Computed values

PdCuO$_2$ (space group C2/m, no. 12) was studied in SG4, where its theoretical band gap equals 0.00 eV.